First-principles data

compound & space group & case & theory & remark & result \\
\hline
gaseous TaEt & - & name: ethyltantalum & binary-encounter-Bethe (BEB) theory on Hartree-Fock orbitals with an ωB97M-V threshold & not checked against measurements; Hartree-Fock's electronic state may differ from DFT's & total electron-impact ionization cross section Q$_{ion}$(50 eV) 11.7 Å²; total electron-impact ionization cross section Q$_{ion}$(70 eV) 11.8 Å²; total electron-impact ionization cross section Q$_{ion}$(100 eV) 11.1 Å²; total electron-impact ionization cross section Q$_{ion}$(200 eV) 8.45 Å²; total electron-impact ionization cross section Q$_{ion}$(500 eV) 4.84 Å²; total electron-impact ionization cross section Q$_{ion}$(1000 eV) 2.90 Å² \\
silicon vacancy close to the Si(110)/SiO$_{2}$ interface & - & depth 4.7 Å in Si (interface 1), site coordinated by 4 Si & DFT-HSE06 & one site in one model & M$_{tot}$ (spin) for charge state -2 0.00 μB; shortest Si···Si separation across the vacancy, charge state -2 2.58 Å \\
reaction RhCl(CO)$_{2}$* + H* → Rh(CO)$_{2}$* + HCl* on the Rh(111) surface & - & - & rev-vdW-DF2 & this method missed its lab check; no saddle, and the path may rise further & peak energy of the proposed reaction pathway with respect to the separately adsorbed reactants 1.71 eV \\
Si(100)-(2×1) slab fully F-capped at the dimers, one F per dimer atom & - & etch step (*Si)2(*SiF)Si• + HBr(g) → (*Si)2(*SiF)SiBr + H(g) (the dangling bond taking Br from HBr), cell area 1.18 nm² & transition-state theory on r2SCAN+rVV10 & this method missed its lab check on barriers; semilocal DFT tends to lower or remove radicals' barriers & log10 of the rate per vacant site in s⁻¹ for barrier crossing from the gas phase, 1 Torr and 25 °C -0.4; log10 of the rate per vacant site in s⁻¹ for barrier crossing from the gas phase, 1 Torr and 250 °C 1.5; log10 of the rate per vacant site in s⁻¹ for barrier crossing from the gas phase, 1 Torr and 600 °C 2.7; log10 of the surface reaction rate constant in s⁻¹ at 25 °C, from the adsorbed state 4.7; log10 of the surface reaction rate constant in s⁻¹ at 250 °C, from the adsorbed state 8.4; log10 of the surface reaction rate constant in s⁻¹ at 600 °C, from the adsorbed state 10.4 \\
amorphous Al$_{2}$O$_{3}$ surface with an OH density of 7.2 nm⁻² & - & reaction [C6H6N]* + WF6 → F* + [C6H6N]WF5 at a full inhibitor layer of aniline (bound by aniline + OH* → C6H6N* + H2O; 4.5 per nm²), less one molecule per cell,, in-plane cell area 1.11 nm², pressure of the gas 10 Pa & transition-state theory on HSE06-D3(BJ)//r2SCAN+rVV10 & not checked against measurements; from a constrained structure, not a true saddle; one patch of a glass that a learned potential made; the slab has a lower form; with estimated vibrations & Arrhenius activation energy of the reaction from the adsorbed state at 400 °C 1.62 eV; log10 of the forward rate constant from the adsorbed state (s⁻¹) at 400 °C 1.1; log10 of the reaction probability per surface collision at 400 °C -11.9 \\
underdense amorphous InGaZnO$_{4}$ of density 5.53 g/cm³ & - & In atom (with a share of the trapped electrons; neighbours O at 2.06 and 2.14 Å; nearest metal Zn at 2.56 Å; 2.48 Å from the defect) at an O vacancy holding one H (charge -1; as H on metal; the missing O was bonded to 2 In and 1 Ga; nearest metals Ga at 2.0 Å, In at 2.6 Å, In at 2.9 Å, Ga at 2.9 Å and Zn at 3.3 Å) & DFT-r2SCAN & a learned potential made the glass; metals trap two of the electrons, and in HSE06 such forms are almost never as stable as charge +1 & gain ΔN$_{s}$ in sphere-integrated s-state occupation, referenced to the same atom in the defect-free system 0.29 \\
reaction SiC* → C* + Si* on Si-terminated TaSi2(10-12) & - & - & r2SCAN+rVV10//rev-vdW-DF2 & not checked against measurements; the surface itself rearranges & reaction energy for separately adsorbed reactants and products 1.06 eV \\
TiO$_{2}$:Mg (rutile, 1 Mg_Ti + 1 V_O in 8 f.u.) & - & fully strained single-domain (110) epilayer on SnO$_{2}$, lowest-energy configuration sampled, SG P1, axes as in ideal rutile, a ≤ b, at 0 K and constant strain & DFT (LDA) & the same calculation in r2SCAN+rVV10 missed its lab check; for one orientation of the dopants; the cell is polar, so this may be a frozen ferroelectric's response; undoped rutile TiO2 comes out much too soft & out-of-plane dielectric constant between fields of ±1 MV/cm 31.4; through-thickness polarization induced by a 1 MV/cm field 2.69 μC/cm2; stored energy density at an out-of-plane field of 1 MV/cm 1.34 J/cm³ \\
amorphous SiO$_{2}$ network averaging 1/6 OH group per Si atom (model stoichiometry Si$_{36}$O$_{75}$H$_{6}$) & - & reaction Si-O + HCl → Si-Cl + H-O of one molecule with one Si-O bond, one typical bond, r = 1.6 Å, θ(Si–O–Si) = 150°, nearest neighbors of attacked Si: 4 O, of leaving O: 2 Si & r2SCAN+rVV10 & the glass is a bond-switching model & theoretical zone-centre energy gap of the cell prior to the molecule's arrival 6.21 eV; theoretical E$_{g}$(Γ) of the cell in the reactant complex 5.91 eV; theoretical electronic gap of the cell at k = 0 in the transition state (TS) 5.34 eV; theoretical Γ-point band gap of the product supercell 6.16 eV \\
amorphous In-Zn mixed oxide with a molar In-to-Zn ratio of 1:3 & - & O atom (bonded to 2 In and 1 Zn at 2.08 to 2.14 Å), defect-free, melt-quenched sample 4 & r2SCAN with semicore states & such values missed their lab check; a learned potential made the glass & ¹⁷O C_Q 4.21 MHz \\
gas-phase reaction MoO2(acac)2 → MoO2(acac) + acac & - & acac: acetylacetonato & ωB97M-V//PBE0-D3(BJ) & not checked against measurements & DH_298 (bond dissociation enthalpy) 296.2 kJ/mol; reaction Gibbs free energy at 298 K and 1 bar 231 kJ/mol; reaction Gibbs free energy at 500 K and 1 bar 186 kJ/mol; reaction Gibbs free energy at 700 K and 1 bar 141 kJ/mol \\
gas-phase reaction CoCl2(SMe2) → CoCl2 + Me2S & - & - & a collision-limit estimate on r2SCAN-D4//PBE0-D3(BJ) & not checked against measurements & log₁₀ of the upper-bound high-pressure-limit rate coefficient in s⁻¹ at 200 °C 5.5; log₁₀ of the upper-bound high-pressure-limit rate coefficient in s⁻¹ at 300 °C 7.4; log₁₀ of the upper-bound high-pressure-limit rate coefficient in s⁻¹ at 400 °C 8.8 \\
baddeleyite-type HfO$_{2}$ & - & substitutional Au impurity at the Hf site, overall spin moment 1 μB when the defect charge is 0, 0 μB when it is -1 & DFT-HSE06 & one charge is never the lowest (negative U); such values missed their lab check & effective mode energy in charge state 0, one-dimensional 0/-1 configuration coordinate 27 meV; reorganisation energy λ for q = -1, starting at the q = 0 equilibrium geometry 1.46 eV; Huang–Rhys factor on the q = -1 potential energy surface, starting from the q = 0 structure 43; effective mode energy in charge state -1, one-dimensional 0/-1 configuration coordinate 30 meV; emission linewidth at 0 K for electron capture by the 0 charge state 0.58 eV \\
4H-SiC & P63mc & interstitial Ni, 4H polytype, charge +2, spin 1, about C3v symmetry, nucleus: Si with 4 C at 1.85 to 1.94 Å and 1 Ni at 2.56 Å, 2.56 Å from the atom with the most spin, mean of 3 alike & DFT-HSE06 & the isotropic part lacks core polarization & isotropic part of the ²⁹Si hyperfine tensor -3.71 MHz; anisotropic part b of the silicon-29 hyperfine interaction (where A∥ = a + 2b) -0.96 MHz \\
clean AlN(10$\bar{1}$0) & - & C atom (bonded to 3 H and N; one of 2 alike) of intact adsorbed HNMe2, θ = 1.08 nm⁻² & r2SCAN on r2SCAN+rVV10 geometries & - & Bader atomic charge q(C) in the electronic ground state 0.27 e; final-state Bader charge of C, including the core-hole charge -0.80 e; adsorbate's uptake of Bader electrons in response to core ionisation (overstates the charge transfer) 0.15 \\
RP Ca$_{3}$Ti$_{2}$O$_{7}$ & - & stress-free, space group Cmc21, the ideal Ruddlesden-Popper cell's axes a ≤ b, single domain at 0 K and fixed strain & DFT-PBEsol & the same calculation in r2SCAN+rVV10 missed its lab check; the cell is polar, so this may be a frozen ferroelectric's response & static dielectric constant along a 90.6; static dielectric tensor component ε$_{bb}$ 90.6; static k value in the c direction 26.6 \\